Computed values

At the PBEsol level, La4In2O (I4/mmm) shows a density of 6.614 g/cm³, a mean distance to the nearest neighbour of 2.789 Å, a lattice constant a of 4.890 Å, a lattice constant c of 16.83 Å and a mean distance from the In site to its 9 nearest neighbours of 3.412 Å.
At the r2SCAN level, In3BN3P (P3m1) shows a density of 5.987 g/cm³, a mean distance to the nearest neighbour of 1.989 Å, a lattice constant a of 3.450 Å, a lattice constant c of 11.52 Å and a mean distance from the In site to its first shell of neighbours of 2.148 Å.
According to r2SCAN, Cu2ZnPbTe4 (I-42m) has a density of 6.404 g/cm³, a mean distance to the nearest neighbour of 2.631 Å, a lattice constant a of 6.194 Å, a lattice constant c of 12.30 Å and a mean distance from the Pb site to its 4 nearest neighbours of 2.927 Å.
According to r2SCAN+rVV10, TaWSe2Te2 (P3m1) has a density of 9.019 g/cm³, a mean distance to the nearest neighbour of 2.631 Å, a lattice constant a of 3.493 Å, a lattice constant c of 13.56 Å and a mean distance from the Ta site to its 6 nearest neighbours of 2.679 Å.
At the PBEsol level, ScZrGe2As2 (P4mm) shows a density of 6.444 g/cm³, a mean distance to the nearest neighbour of 2.684 Å, a lattice constant a of 3.694 Å, a lattice constant c of 8.146 Å and a mean distance from the Sc site to its 9 nearest neighbours of 2.827 Å.
In experiments on Rb2PbCl6 (Fm-3m), a = 10.22 Å (K2PtCl6 type (J1_1)). According to r2SCAN, rubidium hexachloroplumbate (Fm-3m) has a density of 3.597 g/cm³, a mean distance to the nearest neighbour of 2.784 Å, a lattice constant a of 10.29 Å and a mean distance from the Pb site to its 6 nearest neighbours of 2.539 Å.
According to r2SCAN, Mn2InSbO6 (R3) (remark: not the ground state) has a density of 6.191 g/cm³, a mean distance to the nearest neighbour of 2.030 Å, a lattice constant a of 5.395 Å, a lattice constant c of 14.12 Å and a mean distance from the Mn site to its 6 nearest neighbours of 2.223 Å.
Measurements on GeO2 (P41212) find a = 4.99, c = 7.06 Å (α-cristobalite type). Measurements on GeO2 (phase not stated) find a density of 4.228 g/cm³ (298 K). According to r2SCAN, alpha-cristobalite germania (P4_12_12) has a density of 3.935 g/cm³, a mean distance to the nearest neighbour of 1.745 Å, a lattice constant a of 4.983 Å, a lattice constant c of 7.113 Å and a mean distance from the Ge site to its 4 nearest neighbours of 1.745 Å.
At the r2SCAN level, VCr (Pm-3m) shows a density of 7.049 g/cm³, a mean distance to the nearest neighbour of 2.507 Å, a mean distance from V to its 8 nearest neighbours of 2.507 Å and a mean distance from Cr to its 8 nearest neighbours of 2.507 Å.
According to r2SCAN, LaAgN (P4/nmm) has a density of 7.737 g/cm³, a mean distance to the nearest neighbour of 2.418 Å, a lattice constant a of 3.664 Å, a lattice constant c of 8.340 Å and a mean distance from the Ag site to its first shell of neighbours of 2.428 Å.
According to r2SCAN, WNbRuCu (P2/m) has a density of 12.45 g/cm³, a mean distance to the nearest neighbour of 2.726 Å, a lattice constant a of 4.676 Å, a lattice constant b of 2.827 Å, a lattice constant c of 4.708 Å and a β of the conventional cell of 109.0 °.
According to rVV10, Pb4SO3 (Pm) has a density of 8.212 g/cm³, a mean distance to the nearest neighbour of 2.329 Å, a lattice constant a of 5.853 Å, a lattice constant b of 5.318 Å, a lattice constant c of 5.913 Å and a β of the conventional cell of 93.11 °.
According to r2SCAN, Cu2SnSb2 (R-3m) has a density of 7.686 g/cm³, a mean distance to the nearest neighbour of 2.668 Å, a lattice constant a of 4.020 Å, a lattice constant c of 22.66 Å and a mean distance from the Cu site to its 6 nearest neighbours of 2.685 Å.
According to PBEsol, TiIr2Al (Fm-3m) has a density of 13.51 g/cm³, a mean distance to the nearest neighbour of 2.637 Å, a lattice constant a of 6.089 Å and a mean distance from the Ir site to its 8 nearest neighbours of 2.637 Å.
According to PBEsol, InGeS (P4/nmm) has a density of 5.898 g/cm³, a mean distance to the nearest neighbour of 2.678 Å, a lattice constant a of 3.725 Å, a lattice constant c of 8.909 Å and a mean distance from the In site to its 9 nearest neighbours of 2.991 Å.
At the r2SCAN level, GaSc2Au (Fm-3m) shows a density of 7.698 g/cm³, a mean distance to the nearest neighbour of 2.923 Å, a lattice constant a of 6.751 Å and a mean distance from the Ga site to its 8 nearest neighbours of 2.923 Å.
At the PBEsol level, MgGd3O (Pm-3m) (remark: not the ground state) shows a density of 7.585 g/cm³, a mean distance to the nearest neighbour of 2.611 Å, a lattice constant a of 4.822 Å and a mean distance from the Gd site to its 2 nearest neighbours of 2.411 Å.
According to r2SCAN, Ag2CdSnSeS3 (Pm) has a density of 5.025 g/cm³, a mean distance to the nearest neighbour of 2.493 Å, a lattice constant a of 6.805 Å, a lattice constant b of 4.085 Å, a lattice constant c of 7.395 Å and a β of the conventional cell of 90.75 °.
At the HSE06 level, magnesium molybdate (C2/c) shows a density of 4.433 g/cm³, a mean distance to the nearest neighbour of 1.828 Å, a lattice constant a of 10.74 Å, a lattice constant b of 5.841 Å, a lattice constant c of 4.798 Å and a β of the conventional cell of 113.5 °.
At the r2SCAN level, Sc3RhNi2 (P4/mmm) shows a density of 6.177 g/cm³, a mean distance to the nearest neighbour of 2.737 Å and a mean distance from the Rh site to its 14 nearest neighbours of 2.948 Å.
At the r2SCAN level, RuRh2Ag (P4/mmm) shows a density of 11.86 g/cm³, a mean distance to the nearest neighbour of 2.654 Å, a lattice constant a of 2.722 Å, a lattice constant c of 7.837 Å and a mean distance from the Ag site to its 12 nearest neighbours of 2.819 Å.
At the r2SCAN level, HfAu2 (P6/mmm) shows a density of 17.35 g/cm³, a mean distance to the nearest neighbour of 2.764 Å, a lattice constant a of 4.679 Å, a lattice constant c of 2.890 Å and a mean distance from the Au site to its 3 nearest neighbours of 2.701 Å.
At the r2SCAN level, NbMo (Fd-3m) shows a density of 9.426 g/cm³, a mean distance to the nearest neighbour of 2.785 Å, a lattice constant a of 6.433 Å and a mean distance from the Nb site to its 8 nearest neighbours of 2.785 Å.
In experiments on unstrained Ta (Im-3m), the density is 16.6 g/cm³ (bulk). At the r2SCAN level, tantalum (Im-3m) (+2% uniaxial strain along [001]) shows a density of 16.58 g/cm³, a mean distance to the nearest neighbour of 2.867 Å, a shortest distance from Ta to its first shell of neighbours of 2.867 Å, a longest distance from Ta to its first shell of neighbours of 2.867 Å and a mean transverse strain of -0.775 %.